Computed values

orthorhombic Hf0.5Zr0.5O2 between W(001) electrodes, W atom (bonded to 1 O at 2.09 Å, 6 W at 2.50 to 3.14 Å and 1 La at 3.41 Å; bonded to the added La; in the electrode's outer plane that the polarization points towards) at La on Hf's site (2.4 Å into the orthorhombic Hf0.5Zr0.5O2 from the electrode's outer plane that the polarization points towards) in a stack
functional: r²SCAN
remark: one small model of the interface
ground-state Bader charge of W: 0.10 e

InGaZnO$_4$ (amorphous, 6.9 surface OH per nm²), Pt atom (bonded to 4 C, and to 2 O of the surface) of intact adsorbed Pt(MeCp)Me3, surface coverage 0.86 nm⁻²
functional: PBEsol ΔSCF on r²SCAN+rVV10 geometries
remark: its lab check passed, but had no case like this; one small patch, and a learned potential made the glass; the surface is metastable, as it has a lower form; partly dissociated, with a bond stretched by over 18%; its calibration, in a metal, may not carry over; a bond of the surface opens; less sure for a transition metal in a compound
E$_B$(Pt 4f7/2) (adsorbate-free surface E$_{vac}$ = 0, calibrated to one experimental line): 77.88 eV